Simulation summary

Si(111), with one H on each top Si atom, etch step (*Si)SiH2(OH) + HF(g) + H2O(g) → *SiH + H2O(g) + SiH2F(OH)(g) (HF breaking the last Si-Si back bond, with H2O as the proton's relay), 1.15 nm² cell by transition-state theory on ωB97M-V//r2SCAN+rVV10 with a CCSD(T) cluster correction (remark: r2SCAN+rVV10 missed its lab check on barriers) → log10 of the rate constant (s⁻¹) from the adsorbed state at 25 °C -14.5, log10 of the rate constant (s⁻¹) from the adsorbed state at 250 °C -3.7, log10 of the rate constant (s⁻¹) from the adsorbed state at 600 °C 2.0
H-covered pseudomorphic Si0.5Ge0.5(001)-2×1 with the in-plane lattice of Si, film strain −2.0%, reaction H* + H* → H2(g) (recombinative desorption) at neighbouring atoms of two dimers in one row (Si-H and Ge-H), 2.36 nm² surface cell by transition-state theory on r2SCAN+rVV10 (remark: this method missed its lab check on barriers; one random arrangement of the alloy) → base-10 logarithm of the barrier-crossing rate constant in s⁻¹ at 400 °C -0.9, base-10 logarithm of the barrier-crossing rate constant in s⁻¹ at 600 °C 2.6, base-10 logarithm of the barrier-crossing rate constant in s⁻¹ at 800 °C 4.8, base-10 logarithm of the barrier-crossing rate constant in s⁻¹ at 1000 °C 6.3
OH-terminated amorphous SiO2 (4.1 OH/nm²), reaction O-H* + O-Hf(OH)3* → (O)2Hf(OH)2* + H2O (condensation; following O-H* + HfCl4 → O-HfCl3* + HCl and then O-HfCl3* + H2O → O-HfCl2(OH)* + HCl and then O-HfCl2(OH)* + H2O → O-HfCl(OH)2* + HCl and then O-HfCl(OH)2* + H2O → O-Hf(OH)3* + HCl; the grafted Hf is bonded to one O and one OH of the surface), 1.45 nm² surface cell by transition-state theory on RPBE//r2SCAN+rVV10 (remark: not checked against measurements; may be largely strain; one patch of a glass that a learned potential made; the products lie above the transition state) → base-10 logarithm of the barrier-crossing rate constant in s⁻¹ at 100 °C 2.7, base-10 logarithm of the barrier-crossing rate constant in s⁻¹ at 200 °C 4.7, base-10 logarithm of the barrier-crossing rate constant in s⁻¹ at 300 °C 5.9, base-10 logarithm of the barrier-crossing rate constant in s⁻¹ at 400 °C 6.8